First-principles data

HSE06 gives the (001) surface of BaLaAlTe4 (space group P21/m) (ending in Ba over Te, from the bulk band edges) an ionization potential (IP) of 3.32 eV. HSE06 predicts that the (0001) facet of Ti2FeNiSb2 (titanium iron nickel antimonide) (space group R3m) (terminated by Sb over Ni, from the bulk band edges) has an ionization potential (IP) of 5.42 eV. HSE06 gives the BaGa2S6Si (010) surface (space group P1) (terminated by S over Ga, from the bulk band edges) an ionization potential (IP) of 7.72 eV. r2SCAN gives the (001) surface of ruarsite (RuAsS) (space group P21/c) (ending in As over S, from the bulk band edges) an ionization potential (IP) of 5.42 eV. r2SCAN gives the CaO8P2Sr2 (10-11) surface (space group R-3m) (terminated by half a layer of Ca over Sr, from the bulk band edges) an ionization potential (IP) of 5.23 eV. r2SCAN predicts that the (112) surface of Hf3TiO8 (space group I-42m) (ending in O over O and 2 O, from the bulk band edges) has an ionization potential (IP) of 7.57 eV. HSE06 gives the (21-34) facet of Sr3MoO6 (strontium molybdenum oxide) (space group R-3) (terminated by Sr over SrO6, Sr and 2 Mo, from the bulk band edges) an ionization potential (IP) of 5.72 eV. HSE06 gives the (110) surface of MgAlBO4 (space group Pnma) (ending in BO over 2 O and O, from the bulk band edges) an ionization potential (IP) of 8.91 eV. HSE06 gives the ordered Mg0.5Zn0.5Se (10-10) surface (space group P3m1) (terminated by ZnSe over MgSe, from the bulk band edges) an ionization potential (IP) of 6.85 eV. r2SCAN+rVV10 predicts that the (100) facet of Ba2AlS4 (barium aluminum sulfide) (space group P-1) (terminated by S over AlS, from the bulk band edges) has an ionization potential (IP) of 5.18 eV. r2SCAN+rVV10 predicts that the (01-1) surface of BiTe2Br4 (space group P-1) (ending in 2 Br over TeBr2, from the bulk band edges) has an ionization potential (IP) of 6.82 eV. r2SCAN+U gives the (001) surface of K2Fe(SO4)2·6H2O (space group P21/c) (ending in H (out of OH2) over H, OH (out of OH2), 2 O, H, K, SO2H, O, H, FeO2, H, O, SO2H, K, H, 2 O, OH2, H, H, OH2 and 2 O, from the bulk band edges) an ionization potential (IP) of 5.16 eV. HSE06 predicts that the (0001) facet of KErTe2 (potassium erbium telluride) (space group R-3m) (terminated by half a layer of K over Te, from the bulk band edges) (remark: 4f levels left out) has an ionization potential (IP) of 2.07 eV. HSE06 predicts that the (100) facet of LiGaO2 (lithium gallium oxide) (space group Pna2_1) (terminated by LiGaO2 over LiGaO2, from the bulk band edges) has an ionization potential (IP) of 7.80 eV. HSE06 gives the Ba2BrP7 (100) surface (space group P2_1/m) (terminated by Br over Ba and 2 P, from the bulk band edges) an ionization potential (IP) of 5.38 eV. r2SCAN gives the (30-1) surface of YSc3O6 (space group P21/m) (ending in 2 O over O, from the bulk band edges) an ionization potential (IP) of 6.66 eV.